We ran hybrid DFT (HSE06) on Hf3O (space group R-3c) (remark: without LO-TO splitting) and found that its highest zone-center phonon frequency is 453 cm-1.